First-principles data

Formula	Symmetry	System	Functional	Result
tetragonal Zn₂Cu₃Fe₃(104)	#123	-	DFT-r2SCAN	surface energy σ 1.80 J/m2
Y3CCl	C2/m	-	DFT-r2SCAN	bulk modulus 71 GPa
rhombohedral Ta₃Ti₂C₄O	#166	-	DFT-r2SCAN	theoretical density 10.88 g cm⁻³; ΔE vs. competing phases 39 meV/atom; E_coh per atom 7.84 eV per atom; DOS at EF 0.38 per eV per atom
La2Rh5PtB4	Pmmm	-	DFT-r2SCAN	theoretical density 10.33 g cm⁻³; ΔE vs. competing phases 58 meV/atom; E_coh per atom 6.18 eV per atom; DOS at EF 0.32 per eV per atom
monoclinic Nb₂Ta₂SnTi₃Al₄O₂₄	#6	-	DFT-r2SCAN	V/N 10.5 Å³ per atom
triclinic TaCu₂Gd₂LaSrO₁₀	#2	-	HSE06, on the structure from r²SCAN+U, of the electrons alone, at long wavelengths	refractive index (RI) 2.150; birefringence δ 0.142
tetragonal AlZnBiS₄	#126	wavelength: 355, thickness: 2000, diameter: 80, bias: 5, gap: HSE06, bands: semilocal	a photodiode's simulation (drift-diffusion, with HSE06's gap and AMSET on r²SCAN's bands)	photodiode cut-off frequency 1.38 GHz; quantum efficiency η at λ = 355 nm 100 %; efficiency-bandwidth product 1.38 GHz; saturation photocurrent per unit area 252.4 A/cm²
tetragonal Al₂ZnCuCa₂Sb₂O₁₂	#86	-	DFT-r2SCAN	E_form -2.33 eV per atom